Computed values

transition-state theory on r²SCAN+rVV10 (no better than guessing on published processes) run on bare Cu(111) versus α-cristobalite SiO2(101) with 4.9 single silanols per nm², initial uptake of methoxo(methyl)bis(methylcyclopentadienyl)hafnium with no inhibitor, gas-phase precursor at a pressure of 10 Pa (remark: this method missed its lab check on sticking probabilities; first steps on ideal surfaces, not a film's selectivity; the limits are for a further step that takes 1 s or no time; this approach missed its lab check on selectivity; uptake on Cu(111) may be too high) finished: lower limit of log10 of the uptake rate on Cu(111) over that on hydroxylated cristobalite (150 °C) = -5.1, lower limit of log10 of the uptake rate on Cu(111) over that on hydroxylated cristobalite (250 °C) = -4.4, lower limit of log10 of the uptake rate on Cu(111) over that on hydroxylated cristobalite (350 °C) = -3.5, upper limit of log10 of the uptake rate on Cu(111) over that on hydroxylated cristobalite (150 °C) = 0.1, upper limit of log10 of the uptake rate on Cu(111) over that on hydroxylated cristobalite (250 °C) = 0.6, upper limit of log10 of the uptake rate on Cu(111) over that on hydroxylated cristobalite (350 °C) = 0.8